Calculated properties

| Compound | Functional | Remark | 0 K thermochemical limit for the reaction [eV] |
|---|---|---|---|
| gas-phase ion-pair formation e⁻ + YCp2(SH) → YCp2⁺ + SH⁻ + e⁻ | PBE0-D3(BJ)//ωB97X-D3(BJ) | not checked against measurements | 6.74 |
| the gas-phase dissociative electron attachment e⁻ + Ta(NEt)Cl3 → Ta(NEt)Cl2 + Cl⁻ | CCSD(T)//ωB97X-D3(BJ) | not checked against measurements | 1.35 |
| the gas-phase dissociative ionization e⁻ + TeH(NEt2) → TeH + NEt2⁺ (rearranged) + 2 e⁻ | B2GP-PLYP-D3(BJ)//ωB97X-D3(BJ) | not checked against measurements | 6.71 |
| gas-phase dissociative ionization e⁻ + Y(NMe2)3 → Y(NMe2)2 + NMe2⁺ (rearranged) + 2 e⁻ | B2GP-PLYP-D3(BJ)//ωB97X-D3(BJ) | not checked against measurements | 9.27 |